{"compound": "Cu3Au-type PtCu3", "system": "molybdenum on the copper site, 1-in-24 replacement", "method": "MS-PBEl", "near-Fermi-level density of states (DOS, window half-width ≈ 0.4 eV) [states/eV per atom]": 0.409}
{"compound": "YSc2AlC", "space_group": "P4/mmm", "system": "neutral Al interstitial, 30-atom cell", "method": "r2SCAN+SOC", "near-Fermi-level density of states (DOS, window half-width ≈ 0.4 eV) [states/eV per atom]": 0.342}
{"compound": "Ca4Pt3Ag", "space_group": "R-3m", "system": "(10-10)-oriented surface, 7.1 Å thin film", "method": "hybrid DFT (HSE06)", "calculated energy gap [eV]": 0.0}
{"compound": "Nb3WSe8", "space_group": "Cm", "system": "sheet, 1 layer", "method": "HISS", "near-Fermi-level density of states (DOS, window half-width ≈ 0.2 eV) [states/eV per atom]": 0.332}
{"compound": "YRu2GeP", "space_group": "I4mm", "system": "copper on the ruthenium site, 1-in-10 replacement", "method": "DFT (r2SCAN)", "ΔE_sub [eV]": 1.5}
{"compound": "Fe5B2Si", "space_group": "Fmmm", "system": "aluminum on the silicon site, 1-in-4 replacement", "method": "DFT (PBEsol)", "a [Å]": 7.718, "lattice parameter b [Å]": 7.718, "lattice constant c [Å]": 10.12, "⟨d⟩ from the doped site to its 10 NNs [Å]": 2.408, "atomic volume change ΔΩ/Ω0 [%]": 0.843}
{"compound": "PbS", "space_group": "P63/mmc", "system": "(11-20)-oriented surface, 8.1 Å thin film", "method": "HLE17", "ionisation energy [eV]": 5.6, "lab value": "PbS (Fm-3m): ionisation energy 5 eV (photoemission threshold)"}
{"compound": "Y8GeAs4S3", "space_group": "R-3m", "system": "neutral Y vacancy (next to 3 As, 1 Ge and 2 S), 32-atom cell", "method": "r2SCAN-L", "near-Fermi-level density of states (DOS, window half-width ≈ 0.4 eV) [states/eV per atom]": 0.222}
{"compound": "ScSeS", "space_group": "P21", "system": "(100) surface, 11.0 Å film", "method": "r2SCAN+D3(BJ)-ATM", "remark": "doubtful: the cell's symmetry or starting geometry may have kept it from a lower structure", "electron work function [eV]": 4.4}
{"compound": "TaNbWRu", "space_group": "F-43m", "system": "(110)-oriented surface, 6.7 Å thin film", "method": "DFT (r2SCAN)", "average distance from each atom to its closest neighbor [Å]": 2.695, "distance between the top and bottom atomic planes of the slab [Å]": 4.452, "smallest interatomic separation [Å]": 2.649}
{"compound": "tetragonal Cu3AsS4", "system": "tellurium on the arsenic site, 1-in-5 replacement", "method": "DFT (PBEsol)", "ΔE_sub [eV]": 1.0}
{"compound": "ordered AlP0.75As0.25", "space_group": "Amm2", "system": "neutral phosphorus-site vacancy (site 1 of 4), 32-atom simulation cell, with respect to the elemental phases", "method": "PET-OMat-S+D3(BJ) (machine-learned potential)", "formation energy [eV]": 3.9}
{"compound": "BiTeS", "space_group": "C2/m", "system": "(001)-oriented surface, 16.9 Å thin film", "method": "hybrid DFT (HSE06)", "ionisation energy [eV]": 4.7}
{"compound": "NbW4AlN6", "space_group": "P3m1", "method": "PET-OMat-S (machine-learned potential)", "bulk modulus B [GPa]": 261}
{"compound": "Sr4HgPb2", "space_group": "R-3m", "system": "(11-20) surface, 8.5 Å film", "method": "DFT (r2SCAN)", "electron affinity χ [eV]": 2.9}
{"compound": "CdHgZn2S4", "space_group": "Pm", "system": "Cu substituting for Cd, 1 in 4", "method": "r2SCAN+rVV10", "remark": "doubtful: it includes the strain energy of another functional's geometry", "ΔE_sub [eV]": 1.3}